DFT results

According to mBEEF, NiAlSn (F$\bar{4}$3m) (keeping the NiAlGe lattice) has a net magnetic moment μ of 0.00 μ_B/atom.
At the HSE level, WC-type molybdenum monocarbide (+1.5% (0001) biaxial strain) shows a density of states within about 0.2 eV of the Fermi energy of 0.166 states/eV per atom and a ⟨v$_F$⟩ of 6.150 10⁵ m/s.
At the GGA-PBEsol level, Ag5Al7 (Amm2) shows a density of states within about 0.4 eV of the Fermi energy of 0.294 states/eV per atom.
According to r²SCAN, CrMnAs$_2$ (Pmn2$_1$) (+0.5% (100) biaxial strain) has a density of states within about 0.2 eV of the Fermi energy of 0.583 states/eV per atom, a DOS spin polarization near E$_F$ of -23.57 % and a largest atomic spin magnetic moment of 2.583 Bohr magnetons.
According to HSE, ReCo$_2$Si (Fm$\bar{3}$m) (keeping the MnCo$_2$Si lattice) has a net magnetic moment μ of 1.21 μ_B/atom.
At the PBEsol+SOC level, Hf2FeIr3 (Cmmm) shows a theoretical VBM–CBM gap of 0.00 eV.
At the vdW-DF3-opt1 level, La$_5$Y$_3$Sb$_8$ (R$\bar{3}$m) (+0.75% (0001) biaxial strain) shows a cell volume per atom of 32.2 Å3/atom.
According to GGA-PBEsol, Al$_5$PtCo$_2$ (I4/mmm) has a minimum optical phonon frequency ω$_{min}$ at the Γ point (imaginary modes negative) of 59.67 cm⁻¹.
At the PET-OMat-S (machine-learned potential) level, Sc$_5$HfMn$_4$ (P4/mmm) (remark: doubtful: it relaxed to a cell whose proportions differ from the given one's by over 8%) shows a cell volume per atom of 18.5 Å3/atom.
According to GGA-PBEsol, PdCu2Li2 (R-3m) (remark: without LO-TO splitting) has a highest-frequency Γ mode without LO–TO splitting of 457 cm⁻¹.
At the GGA-PBEsol level, CsS$_3$ (P$\bar{1}$) shows a formation energy per atom of -0.60 eV atom⁻¹.
At the PBEsol+D3 level, InSeBr (P63mc) shows a minimum optical phonon frequency ω$_{min}$ at the Γ point (imaginary modes negative) of 28.57 cm⁻¹.
According to HSE12s+SOC, Ta$_2$MoSe$_4$Te$_2$ (P3m1) (+4.5% (0001) biaxial strain, out-of-plane dimension fixed) has a density of states within about 0.2 eV of the Fermi energy of 0.434 states/eV per atom.
According to HSE, RuNiAl2 (P4/mmm) has a theoretical VBM–CBM gap of 0.00 eV.
At the LAK level, rhombohedral Ba$_2$BiTaO$_6$ shows an energy at which optical absorption first reaches 10 per micrometre of 3.861 eV, a reflectivity at 589 nm of 15.47 %, a refractive index at a wavelength of 589 nm of 2.297, a k at 589 nm of 0.000, a refractive index at a wavelength of 193 nm of 2.022 and a k at 193 nm of 1.605.
At the LDA level, C$_6$H$_2$I$_2$N$_2$O (P2$_1$2$_1$2$_1$) shows a direction-averaged hole mass m$_h$ (harmonic mean) of 1.754 m_e.
At the vdW-DF-cx level, antiperovskite Sc3InN (Pm-3m) (+2.4% biaxial strain in the (111) plane) shows a density of states within about 0.2 eV of the Fermi energy of 0.508 states/eV per atom.
At the LDA level, Nb$_2$Mn$_3$Au (P6$_3$/mmc) (remark: doubtful: it includes the strain energy of another functional's geometry) shows a formation energy per atom of -0.09 eV atom⁻¹.
According to HSE06+D3, C2H12Ga2N2 (P21/c) (at 1.5 GPa) has a length of lattice vector a of 4.874 Å, a unit-cell parameter b of 7.004 Å, a cell length c of 10.09 Å, a calculated density of 2.177 g/cm³, an average nearest-neighbor distance ⟨d$_{NN}$⟩ of 1.227 Å and a shortest N–neighbor distance in the first coordination shell of 1.019 Å.
At the r2SCAN+D3(BJ) level, In$_2$Al$_4$As$_5$P (P3m1) shows a theoretical VBM–CBM gap of 1.39 eV.
According to PET-OMat-S (machine-learned potential), Zr$_2$MnCd (P4/mmm) (pressure: 7.5 GPa) has a cell volume per atom of 18.0 Å3/atom.
At the GGA-PBEsol level, YFe$_2$C$_6$ (P$\bar{3}$1m) (remark: doubtful: the cell's symmetry or starting geometry may have kept it from a lower structure) shows a density of states within about 0.2 eV of the Fermi energy of 0.532 states/eV per atom.
According to GGA-PBEsol, ZrAu$_5$Ag$_2$ (I4/mmm) (remark: doubtful: two programs disagree under PBEsol) has a refractive index at a wavelength of 589 nm of 3.138, a k at 589 nm of 3.464 and a refractive index at a wavelength of 193 nm of 1.301.
At the mTASK level, LuMoO$_4$ (C2/c) shows a density of states within about 0.4 eV of the Fermi energy of 0.128 states/eV per atom, a DOS spin polarization near E$_F$ of 99.99 % and a largest atomic spin magnetic moment of 0.908 Bohr magnetons.